Calculated properties

When Ti on Pt's site at the 1/2⟨110⟩ edge dislocation in Pt (space group Fm$\bar{3}$m, no. 225) (Burgers vector 1/2⟨110⟩, line along ⟨112⟩, glide plane (111), one defect per 9.6 Å of line) is calculated with GGA-PBEsol, the Ti nearest-neighbour distance in bulk is 2.73 Å and the q_Löwdin(Ti), bulk is 0.35 e.